DFT results

Compound & Symmetry & Theory & Remark & Result \\
\hline
Hf$_{2}$Pt$_{2}$Cu$_{2}$InAl & P$\bar{4}$m2, no. 115 & r2SCAN & metallic, and in good metals electrons carry most of the heat & bulk over shear modulus 4.15; longitudinal sound speed 4.14 km/s; transverse sound speed 1.77 km/s; mean sound speed 2.00 km/s; Debye temperature 235 K; minimum lattice thermal conductivity 0.67 W/(m K) \\
Ag$_{2}$TiF$_{8}$ & P$\bar{3}$m1, no. 164 & r2SCAN & - & electron mass (in the ab plane) 14 m_e; electron mass (along c) 0.37 m_e \\
PaUTi$_{2}$O$_{8}$ & P1, no. 1 & r²SCAN+U & - & sizes of spin moments (with spin-orbit coupling, U) 1.54 μB \\
LaTiIr$_{2}$Ga & I$\bar{4}$m2, no. 119 & r2SCAN & - & states at the Fermi level 0.73 per eV per atom \\